First-principles data

o-HfO2 [Pca21], Hf vacancy defect (VHf), μ_tot(q = -2) = 0 μB, μ_tot(q = -3) = 1 μB, q = -3 in a metastable atomic configuration | r2SCAN meta-GGA (remark: one charge is never the lowest (negative U); one vibration describes it poorly; from an extrapolated curve; such values missed their lab check) | Huang Rhys factor (charge -2, from the geometry of charge -3) 22 | Huang Rhys factor (charge -3, from the geometry of charge -2) 91
α-quartz SiO2 [P3221], Au on the Si site (AuSi), total magnetization (μB): 0 for q = -1, 1 for q = -2 | DD-r2SCAN (remark: a lower electronic state was found; one vibration describes it poorly; such values missed their lab check) | Huang Rhys factor (charge -1, from the geometry of charge -2) 110 | effective phonon energy (charge -1, along the -1/-2 configuration coordinate) 19 meV | Huang Rhys factor (charge -2, from the geometry of charge -1) 110 | effective phonon energy (charge -2, along the -1/-2 configuration coordinate) 18 meV | emission width at 0 K (hole capture at charge -2) 0.51 eV